formula  space group  case  method  result
CaMgAgAu  Cm  -  PET-OMat-S (machine-learned potential)  highest phonon frequency at q = 0 for the cell used in the calculation 235.7 1/cm; E_mix (ref. CaMgAu2 and CaMgAg2, both R-3m) -14.34 meV/atom
In4P3Sb  #25  -  HSE06 hybrid DFT  highest phonon frequency at q = 0 for the cell used in the calculation 326.6 1/cm
BeCd3Se3Te  #160  -  HSE06 hybrid DFT  highest phonon frequency at q = 0 for the cell used in the calculation 416.8 1/cm; E_mix (ref. BeCd3Se4 and BeCd3Te4, both P-43m) 13.81 meV/atom
Cd4SSe2Te  #7  -  HSE06 hybrid DFT  highest phonon frequency at q = 0 for the cell used in the calculation 260.2 1/cm; E_mix (ref. Cd4SSe3 and Cd4STe3, both Pmn21) 5.647 meV/atom
HfO4Ti  #141  -  r2SCAN meta-GGA  highest phonon frequency at q = 0 for the cell used in the calculation 929.9 1/cm
PtSn  #62  -  MACE-MPA-0 (machine-learned potential)  highest phonon frequency at q = 0 for the cell used in the calculation 171.3 1/cm
Ca2OTe  #123  -  DFT (PBEsol)  highest phonon frequency at q = 0 for the cell used in the calculation 311.4 1/cm
Fr2NaGaCl3F3  Fmm2  -  PET-MAD-S 1.6 (machine-learned potential)  highest phonon frequency at q = 0 for the cell used in the calculation 504.2 1/cm
AgLaO8W2  #82  -  r2SCAN meta-GGA  highest phonon frequency at q = 0 for the cell used in the calculation 925.2 1/cm
Sb4SiSnZn2  #82  -  HSE06 hybrid DFT  highest phonon frequency at q = 0 for the cell used in the calculation 336.3 1/cm
RbNbF3  Pm-3m  on the lattice of RbVF3  PET-OMat-S (machine-learned potential)  highest phonon frequency at q = 0 for the cell used in the calculation 622.5 1/cm
MgS  #216  -  CHGNet 0.3.0 (machine-learned potential)  highest phonon frequency at q = 0 for the cell used in the calculation 230.6 1/cm